Simulation summary

Calculations on C2H2 adsorbed on TiN(111), with a full layer of NH in the places of the next N (coverage 1.08 per nm², intact) with vdW-DF2 (remark: an idealized termination) yield a shortest bond from adsorbate C to surface N of 1.42 Å.
With r²SCAN+rVV10, we obtain for CH2 adsorbed on β-Si3N4(0001) with 6.0 NH2 and 6.0 NH per nm² (coverage 0.67 per nm², intact) (remark: at best metastable, as a reacted form is lower in r2SCAN+rVV10) a shortest bond from adsorbate C to surface N of 1.54 Å and a largest change in C-H bond length on adsorption of 0.020 Å.
With rev-vdW-DF2, we obtain for CNH2 adsorbed on Hf/N-terminated HfN(100) (remark: the program warned about an electronic state) a shortest bond from adsorbate C to surface N of 1.46 Å, a shortest bond from adsorbate C to surface Hf of 2.35 Å, a shortest bond from adsorbate N to surface Hf of 2.42 Å, a C-N bond length within the adsorbate of 1.53 Å and a longest N-H bond length within the adsorbate of 1.03 Å.
Calculations on CO adsorbed on bare cubic TaN(100), distorted (coverage 0.65 per nm², intact) with RPBE (remark: the thin slab distorts; the surface is metastable, as it has a lower form; at best metastable, as a reacted form is lower in r2SCAN+rVV10; a bond of the surface opens) yield a shortest bond from adsorbate C to surface N of 1.20 Å.